Computed values

r2SCAN + Boltzmann transport with a constant mean free path gives MgPd2 [Pnma, no. 62] (r²SCAN meta-GGA geometry, axes labelled c, a, b from longest to shortest) (remark: not checked against measurements) a transverse ordinary magnetoresistance Δρ/ρ_0 (three-axis mean, B × mean free path = 100 T·nm) of 2.5 %, a transverse ordinary magnetoresistance Δρ/ρ_0 (three-axis mean, B × mean free path = 1000 T·nm) of 52 %, a longitudinal orbital MR (three-axis average, field × mean free path = 100 T nm) of 1.0 % and a longitudinal orbital MR (three-axis average, field × mean free path = 1000 T nm) of 15 %. r2SCAN with semicore states gives an O atom (bonded to 2 In and 2 Zn at 1.94 to 2.41 Å) in InGaZnO4 (amorphous, low density, 5.24 g/cm³) (undefected host, quenched structure no. 4) (remark: such values missed their lab check; a learned potential made the glass) a C_Q(¹⁷O) of 2.61 MHz. one-shot HSE06 on r2SCAN+rVV10 orbitals and geometries predicts that a Wulff-shaped particle of non-polar orthorhombic (Pbcn) HfO2 (with water at a chemical potential of -1.0 eV from a free molecule's energy at 0 K, from bulk and surface energies alone) (remark: the same calculation in r2SCAN+rVV10 missed its lab check; rough under about 2 nm) has an equivalent sphere diameter below which it is more stable than the monoclinic (P21/c) phase (at that phase's density) of 1.0 nm. DFT (PBEsol) predicts that oxygen-deficient wurtzite Zn0.67Mg0.33O (6.25% of O sites vacant, no charge compensation) (cell and ions relaxed to zero stress, single Zn32Mg16O45 SQS cell) (remark: not checked against measurements) has an a-axis length of 3.215 Å and a lattice constant c of 5.109 Å. ωB97M-V//ωB97X-D3(BJ) gives the gas-phase dissociation IrCp(C2H4)(CO)⁻ → Ir(C2H4)(CO) + Cp⁻ (remark: not checked against measurements; the ion is at best metastable; a dipole-bound anion wouldn't show in this basis) a 0 K dissociation energy of 1.90 eV. ωB97M-V//ωB97X-D3(BJ) gives the gas-phase dissociation POI⁻ → PI + O⁻ (remark: not checked against measurements) a 0 K dissociation energy of 6.61 eV. DFT (r2SCAN) predicts that ZrO2:Si (polar orthorhombic, Pca2_1) with Si on 3.12% of cation sites and 1.56% of O sites vacant, the vacancies uncompensated (zero stress, single Zr31SiO63 SQS cell, homogeneous polarization switching with polar and spacer layers interchanged) (remark: the same calculation in r2SCAN+rVV10 missed its lab check; real films switch at far lower fields) has an E_c,int from the path's maximum slope, forward direction of 8.5 MV/cm and an intrinsic coercive field from max. dE/dP along the path, backward switching of 4.4 MV/cm. PBEsol on rescaled r2SCAN geometries predicts that one additional N atom incorporated in an amorphous Ru50Ta50 matrix (in one cell, at the highest saddle of the easiest endless path, with nearby atoms Ta 1.97, Ta 2.00, Ta 2.04, Ru 2.19 Å away, without zero-point energy) (remark: not checked against measurements; for H in metallic glasses such barriers are mostly above the measured ones; a learned potential made the glass) has an energy barrier to permeation per permeating atom measured from gas-phase N2 of -0.43 eV and a diffusion activation energy E_D of 1.64 eV. hybrid DFT (HSE06) predicts that Mg replacing Mo in 2H-MoSe2 (atoms exchanged with reservoirs of the pure elements) (remark: a hybrid suits this metal reservoir poorly; not checked against measurements) has a ΔH_f (E_F = E_VBM + E_g/2) of 2.67 eV, a most stable charge state with the Fermi level at midgap of -1 e, an E_form at the VBM (q = 0) of 3.11 eV, an E_form at the VBM (q = -1) of 3.38 eV and an E_form at the VBM (q = -2) of 4.40 eV. DFT (r2SCAN) predicts that a Ga atom (bonded to 4 O; 3.95 Å from the defect) at interstitial H (charge -1; as a hydroxyl; nearest metals Ga at 2.5 Å, Zn at 2.6 Å, Zn at 2.6 Å, In at 2.6 Å and Zn at 2.7 Å) in amorphous In-Ga-Zn oxide (In:Ga:Zn = 1:1:4) (remark: such values missed their lab check; a learned potential made the glass; it may ionize in a larger cell; metals trap two of the electrons, and in HSE06 such forms are almost never as stable as charge +1) has a ⁷¹Ga C_Q of -9.9 MHz and an electric-field-gradient (EFG) asymmetry η of 0.10. CCSD(T)//ωB97X-D3(BJ) gives the gas-phase dissociation AsH2(NHMe) → AsH(NHMe) + H (remark: not checked against measurements) a bond cleavage energy at 0 K of 2.91 eV. B2GP-PLYP-D3(BJ)//ωB97X-D3(BJ) predicts that the dissociative attachment process e + PHCl → Cl⁻ + PH in the gas phase (remark: not checked against measurements) has a thermochemical reaction threshold ΔE(0 K) of -0.27 eV.